Computed values

We ran DFT-LDA on a rutile TiO2 supercell (16 formula units) containing 1 oxygen vacancy and 1 Mg substituting for Ti (lowest arrangement found, stress-free, space group Cm, the ideal rutile cell's axes a ≤ b, single domain at 0 K and fixed strain) (remark: the same calculation in r2SCAN+rVV10 missed its lab check; undoped rutile TiO2 comes out much too soft) and found that its lowest principal static permittivity is 105, its middle principal static permittivity is 159 and its highest principal static permittivity is 285. We ran DFT-LDA on TiO2 (rutile) ((110) film strained 50% of the way to the lattice of RuO2, space group Cmm2, the ideal rutile cell's axes a ≤ b, single domain at 0 K and fixed strain) (remark: the same calculation in r2SCAN+rVV10 missed its lab check; functionals disagree on how polar it is; the cell is polar, so this may be a frozen ferroelectric's response; undoped rutile TiO2 comes out much too soft) and found that its lowest principal static permittivity is 211, its middle principal static permittivity is 384 and its highest principal static permittivity is 1230. We ran DFT (PBEsol) on TiO2 (anatase, 8 f.u.) with 2 of the Ti sites occupied by Al and 1 of the O sites vacant (lowest arrangement found, stress-free, space group P-1, the ideal anatase cell's axes a ≤ b, single domain at 0 K and fixed strain) (remark: the same calculation in r2SCAN+rVV10 missed its lab check; the anatase cell is partly reconstructed; a lower form of the anatase cell exists) and found that its lowest principal static permittivity is 14.4, its middle principal static permittivity is 19.8 and its highest principal static permittivity is 24.2. When rutile TiO2 ((110) film at -2% biaxial strain, space group Imma, the ideal rutile cell's axes a ≤ b, single domain at 0 K and fixed strain) is calculated with DFT-LDA (remark: the same calculation in r2SCAN+rVV10 missed its lab check; undoped rutile TiO2 comes out much too soft), the lowest principal static permittivity is 58.1, the middle principal static permittivity is 132 and the highest principal static permittivity is 141. When a rutile (001) TiO2/SiO2 SL (1 and 1 cation planes in turn, stress-free, space group Cmmm, the ideal rutile cell's axes a ≤ b, single domain at 0 K and fixed strain) is calculated with DFT (PBEsol) (remark: the same calculation in r2SCAN+rVV10 missed its lab check; functionals disagree over twofold along one direction; undoped rutile TiO2 comes out much too soft), the lowest principal static permittivity is 20.7, the middle principal static permittivity is 34.1 and the highest principal static permittivity is 415. We ran r²SCAN+rVV10 with PBEsol's Born charges and ε∞ on perovskite SrHfO3 with 1 Mg substituting for Hf and 1 O vacancy per 8 formula units (lowest arrangement found, stress-free, space group P1, pseudocubic axes a ≤ b ≤ c, single domain at 0 K and fixed strain) (remark: this method missed its lab check) and found that its lowest principal static permittivity is 20.9, its middle principal static permittivity is 25.4 and its highest principal static permittivity is 28.5. We ran r²SCAN+rVV10 with PBEsol's Born charges and ε∞ on a rutile TiO2 supercell (8 formula units) containing 1 oxygen vacancy and 2 Ga substituting for Ti (lowest arrangement found, (101) film clamped to the lattice of RuO2, space group P1, the ideal rutile cell's axes, single domain at 0 K and fixed strain) (remark: this method missed its lab check; for one orientation of the dopants; undoped rutile TiO2 comes out much too soft) and found that its lowest principal static permittivity is 49.8, its middle principal static permittivity is 73.2 and its highest principal static permittivity is 103. We ran DFT (PBEsol) on perovskite SrTiO3 with 7 Ba for Sr in 8 formula units (one quasi-random cell, stress-free, space group R3m, pseudocubic axes a ≤ b ≤ c, single domain at 0 K and fixed strain) (remark: the same calculation in r2SCAN+rVV10 missed its lab check; the cell is polar, so this may be a frozen ferroelectric's response; omits the quantum motion that keeps real SrTiO3 non-polar) and found that its lowest principal static permittivity is 39.4, its middle principal static permittivity is 78.1 and its highest principal static permittivity is 78.1. We ran DFT-LDA on a rutile (100) TiO2/ZrO2 SL (2 and 2 cation planes in turn, stress-free, space group Pc, the ideal rutile cell's axes, single domain at 0 K and fixed strain) (remark: the same calculation in r2SCAN+rVV10 missed its lab check; the cell is polar, so this may be a frozen ferroelectric's response; undoped rutile TiO2 comes out much too soft) and found that its lowest principal static permittivity is 36.2, its middle principal static permittivity is 43.1 and its highest principal static permittivity is 49.4. We ran DFT-LDA on Sn-doped rutile TiO2 (1 Sn replacing Ti in 8 formula units) ((110) film at 0% biaxial strain, space group C2/m, the ideal rutile cell's axes a ≤ b, single domain at 0 K and fixed strain) (remark: the same calculation in r2SCAN+rVV10 missed its lab check; undoped rutile TiO2 comes out much too soft) and found that its lowest principal static permittivity is 177, its middle principal static permittivity is 188 and its highest principal static permittivity is 660. When perovskite SrTiO3 with 3 Ba for Sr in 4 formula units (lowest arrangement found, stress-free, space group Pm, pseudocubic axes a ≤ b ≤ c, single domain at 0 K and fixed strain) is calculated with r²SCAN+rVV10 with PBEsol's Born charges and ε∞ (remark: this method missed its lab check; a lower form of the perovskite cell exists; functionals disagree over twofold along one direction; the cell is polar, so this may be a frozen ferroelectric's response; omits the quantum motion that keeps real SrTiO3 non-polar), the lowest principal static permittivity is 39.5, the middle principal static permittivity is 79.4 and the highest principal static permittivity is 89.8. We ran DFT-LDA on perovskite-type CaTiO3 in which lanthanum replaces 1 of the calcium atoms and nitrogen replaces 1 of the oxygen atoms in 8 formula units (lowest arrangement found, stress-free, space group P1, pseudocubic axes a ≤ b ≤ c, single domain at 0 K and fixed strain) (remark: the same calculation in r2SCAN+rVV10 missed its lab check; functionals disagree on how polar it is; the cell is polar, so this may be a frozen ferroelectric's response; r2SCAN+rVV10 overestimates undoped CaTiO3's permittivity) and found that its lowest principal static permittivity is 119, its middle principal static permittivity is 168 and its highest principal static permittivity is 224. When anatase TiO2 with 2 Sc for Ti and 1 W for Ti in 8 formula units (lowest arrangement found, stress-free, space group Cm, the ideal anatase cell's axes a ≤ b, single domain at 0 K and fixed strain) is calculated with r²SCAN+rVV10 with PBEsol's Born charges and ε∞ (remark: this method missed its lab check; a very soft mode makes the permittivity uncertain along one axis; functionals disagree over twofold along one direction; functionals disagree on whether it's polar; the cell is polar, so this may be a frozen ferroelectric's response), the lowest principal static permittivity is 21.1, the middle principal static permittivity is 75.4 and the highest principal static permittivity is 286. We ran DFT-LDA on Be-alloyed rock-salt MgO containing 4 Be in place of Mg per 16 formula units (one quasi-random cell, (001) film at -1% biaxial strain, space group P1, pseudocubic axes a ≤ b, single domain at 0 K and fixed strain) (remark: the same calculation in r2SCAN+rVV10 missed its lab check; r2SCAN+rVV10 misses the rise in permittivity seen in real (Be,Mg)O films) and found that its lowest principal static permittivity is 8.33, its middle principal static permittivity is 9.20 and its highest principal static permittivity is 12.2. We ran DFT-LDA on rutile-type TiO2 with 2 substitutional Ca on the Ti sublattice and 2 vacancies on the O sublattice per 8-formula-unit cell (lowest arrangement found, stress-free, space group Amm2, the ideal rutile cell's axes a ≤ b, single domain at 0 K and fixed strain) (remark: the same calculation in r2SCAN+rVV10 missed its lab check; the rutile cell is probably only metastable; the rutile cell is partly reconstructed; its symmetry isn't settled; undoped rutile TiO2 comes out much too soft) and found that its lowest principal static permittivity is 10.2, its middle principal static permittivity is 26.0 and its highest principal static permittivity is 28.3. When rutile TiO2 with 1 Al for Ti and 1 interstitial H in 8 formula units (lowest arrangement found, (101) film clamped to the lattice of RuO2, space group P1, the ideal rutile cell's axes, single domain at 0 K and fixed strain) is calculated with DFT (PBEsol) (remark: the same calculation in r2SCAN+rVV10 missed its lab check; for one orientation of the dopants; undoped rutile TiO2 comes out much too soft), the lowest principal static permittivity is 74.8, the middle principal static permittivity is 157 and the highest principal static permittivity is 160. We ran DFT-LDA on a SrTiO3/BaTiO3 superlattice (perovskite structure, (001) orientation) (1 and 3 cation planes in turn, stress-free, space group Cm, pseudocubic axes a ≤ b, single domain at 0 K and fixed strain) (remark: the same calculation in r2SCAN+rVV10 missed its lab check; functionals disagree over twofold along one direction; the cell is polar, so this may be a frozen ferroelectric's response; omits the quantum motion that keeps real SrTiO3 non-polar) and found that its lowest principal static permittivity is 80.6, its middle principal static permittivity is 166 and its highest principal static permittivity is 168. We ran DFT (PBEsol) on anatase TiO2 with 1 La for Ti and 1 Sb for Ti in 8 formula units (lowest arrangement found, stress-free, space group P1, the ideal anatase cell's axes a ≤ b, single domain at 0 K and fixed strain) (remark: the same calculation in r2SCAN+rVV10 missed its lab check; the cell is polar, so this may be a frozen ferroelectric's response) and found that its lowest principal static permittivity is 19.9, its middle principal static permittivity is 27.1 and its highest principal static permittivity is 72.9. We ran r²SCAN+rVV10 with PBEsol's Born charges and ε∞ on rutile TiO2 with 3 Ce for Ti in 8 formula units (one quasi-random cell, stress-free, space group C2, the ideal rutile cell's axes a ≤ b, single domain at 0 K and fixed strain) (remark: this method missed its lab check; the cell is polar, so this may be a frozen ferroelectric's response; undoped rutile TiO2 comes out much too soft) and found that its lowest principal static permittivity is 30.0, its middle principal static permittivity is 50.8 and its highest principal static permittivity is 55.9. When KTaO3 in its perovskite form ((001) film at +1% biaxial strain, space group Amm2, pseudocubic axes a ≤ b, single domain at 0 K and fixed strain) is calculated with DFT-LDA (remark: the same calculation in r2SCAN+rVV10 missed its lab check; the cell is polar, so this may be a frozen ferroelectric's response; the soft mode is very sensitive to the pseudopotentials), the lowest principal static permittivity is 79.4, the middle principal static permittivity is 234 and the highest principal static permittivity is 349. When Ba-substituted perovskite SrTiO3 (1 Ba on Sr sites per 4 formula units) ((001) film clamped to the lattice of SrRuO3, space group Pm, pseudocubic axes a ≤ b, single domain at 0 K and fixed strain) is calculated with DFT-LDA (remark: the same calculation in r2SCAN+rVV10 missed its lab check; for one orientation of the dopants; the cell is polar, so this may be a frozen ferroelectric's response; its symmetry isn't settled; omits the quantum motion that keeps real SrTiO3 non-polar), the lowest principal static permittivity is 153, the lower bound on the middle principal static permittivity is 480 and the highest principal static permittivity is 810. We ran DFT-LDA on Zr-doped rutile TiO2 (1 Zr replacing Ti in 8 formula units) ((110) film at +2% biaxial strain, space group Cm, the ideal rutile cell's axes a ≤ b, single domain at 0 K and fixed strain) (remark: the same calculation in r2SCAN+rVV10 missed its lab check; functionals disagree on how polar it is; for one orientation of the dopants; the cell is polar, so this may be a frozen ferroelectric's response; its symmetry isn't settled; undoped rutile TiO2 comes out much too soft) and found that its lowest principal static permittivity is 89.4, its middle principal static permittivity is 252 and its highest principal static permittivity is 2870. We ran r²SCAN+rVV10 with PBEsol's Born charges and ε∞ on SrSnO3 in its perovskite form ((001) film at -2% biaxial strain, space group P21/m, pseudocubic axes a ≤ b, single domain at 0 K and fixed strain) (remark: not checked against measurements) and found that its lowest principal static permittivity is 13.5, its middle principal static permittivity is 14.6 and its highest principal static permittivity is 18.8. We ran DFT (PBEsol) on perovskite CaTiO3 with 2 Al substituting for Ti and 1 O vacancy per 8 formula units (lowest arrangement found, stress-free, space group P1, pseudocubic axes a ≤ b ≤ c, single domain at 0 K and fixed strain) (remark: the same calculation in r2SCAN+rVV10 missed its lab check; a very soft mode makes the permittivity uncertain along one axis; the cell is polar, so this may be a frozen ferroelectric's response; r2SCAN+rVV10 overestimates undoped CaTiO3's permittivity) and found that its lowest principal static permittivity is 63.4, its middle principal static permittivity is 82.1 and its highest principal static permittivity is 224. When Hf-substituted perovskite SrTiO3 (1 Hf on Ti sites per 4 formula units) ((001) film clamped to the lattice of SrMoO3, space group P1, pseudocubic axes a ≤ b, single domain at 0 K and fixed strain) is calculated with DFT (PBEsol) (remark: the same calculation in r2SCAN+rVV10 missed its lab check; for one orientation of the dopants; the cell is polar, so this may be a frozen ferroelectric's response; omits the quantum motion that keeps real SrTiO3 non-polar), the lowest principal static permittivity is 51.0, the middle principal static permittivity is 69.2 and the highest principal static permittivity is 87.7. When perovskite-type SrHfO3 in which lanthanum replaces 1 of the strontium atoms and nitrogen replaces 1 of the oxygen atoms in 8 formula units (lowest arrangement found, stress-free, space group Pm, pseudocubic axes a ≤ b ≤ c, single domain at 0 K and fixed strain) is calculated with DFT (PBEsol) (remark: the same calculation in r2SCAN+rVV10 missed its lab check; the cell is polar, so this may be a frozen ferroelectric's response), the lowest principal static permittivity is 30.0, the middle principal static permittivity is 32.6 and the highest principal static permittivity is 33.4. We ran r²SCAN+rVV10 with PBEsol's Born charges and ε∞ on Ruddlesden-Popper Sr4Hf3O10 (stress-free, space group P21/c, the ideal Ruddlesden-Popper cell's axes a ≤ b, single domain at 0 K and fixed strain) (remark: the Ruddlesden-Popper cell can't hold tilts that may lower it) and found that its lowest principal static permittivity is 18.9, its middle principal static permittivity is 23.8 and its highest principal static permittivity is 32.1. When Ta-substituted TiO2 (rutile phase, 4 Ta replacing Ti, 1 Ti vacancy, 12 f.u. cell) (lowest arrangement found, stress-free, space group P1, the ideal rutile cell's axes a ≤ b, single domain at 0 K and fixed strain) is calculated with DFT (PBEsol) (remark: the same calculation in r2SCAN+rVV10 missed its lab check; the rutile cell can't hold a distortion that may lower it; a very soft mode makes the permittivity uncertain along one axis; functionals disagree on whether it's polar; the cell is polar, so this may be a frozen ferroelectric's response; undoped rutile TiO2 comes out much too soft), the lowest principal static permittivity is 105, the middle principal static permittivity is 293 and the highest principal static permittivity is 730. When LaScO3 in its perovskite form ((001) film at 0% biaxial strain, space group Pnma, pseudocubic axes a ≤ b, single domain at 0 K and fixed strain) is calculated with DFT (PBEsol) (remark: not checked against measurements), the lowest principal static permittivity is 29.6, the middle principal static permittivity is 32.5 and the highest principal static permittivity is 32.9. We ran DFT-LDA on TiO2 in the rutile structure with Ga on 1 of the Ti sites and H on 1 of the interstitial sites in 16 formula units (lowest arrangement found, stress-free, space group P1, the ideal rutile cell's axes a ≤ b, single domain at 0 K and fixed strain) (remark: the same calculation in r2SCAN+rVV10 missed its lab check; the rutile cell can't hold a distortion that may lower it; functionals disagree over twofold along one direction; undoped rutile TiO2 comes out much too soft) and found that its lowest principal static permittivity is 108, its middle principal static permittivity is 135 and its highest principal static permittivity is 231. When Zr-substituted perovskite SrTiO3 (3 Zr on Ti sites per 8 formula units) (one quasi-random cell, stress-free, space group P1, pseudocubic axes a ≤ b ≤ c, single domain at 0 K and fixed strain) is calculated with r²SCAN+rVV10 with PBEsol's Born charges and ε∞ (remark: this method missed its lab check; the cell is polar, so this may be a frozen ferroelectric's response; omits the quantum motion that keeps real SrTiO3 non-polar), the lowest principal static permittivity is 54.5, the middle principal static permittivity is 69.8 and the highest principal static permittivity is 79.4. We ran DFT-LDA on perovskite CaTiO3 with 1 Mg substituting for Ti and 1 O vacancy per 8 formula units (lowest arrangement found, stress-free, space group P1, pseudocubic axes a ≤ b ≤ c, single domain at 0 K and fixed strain) (remark: the same calculation in r2SCAN+rVV10 missed its lab check; the cell is polar, so this may be a frozen ferroelectric's response; r2SCAN+rVV10 overestimates undoped CaTiO3's permittivity) and found that its lowest principal static permittivity is 76.8, its middle principal static permittivity is 109 and its highest principal static permittivity is 121.